DFT results

tetragonal tin(II) oxide, K–F complex (K_Sn–F_O), net charge 0 e by DFT-r2SCAN (remark: such values missed their lab check, which had only other elements) → defect-induced change in the 3d binding energy of one tin atom 2.9 Å from the center of the defect (initial-state model, relative to the perfect crystal) 0.07 eV, initial-state Sn 3d ΔBE referenced to the defect-free host (1 atom, distance to defect center 3.0 Å, algebraic minimum over 2 nonequivalent sites at that distance) 0.03 eV, Sn 3d BE shift vs. defect-free bulk in the initial-state approximation (single atom 3.0 Å from the defect centre, higher-valued of 2 environments at this distance) 0.17 eV, ΔEB(Sn 3d) relative to the perfect crystal (initial state, mean of 2 atoms 3.8 Å from the defect centre) 0.04 eV, ΔEB(Sn 3d) relative to the perfect crystal (initial state, mean of 2 atoms 3.9 Å from the defect centre) -0.22 eV, ΔEB(Sn 3d) relative to the perfect crystal (initial state, mean of 2 atoms 4.7 Å from the defect centre) 0.04 eV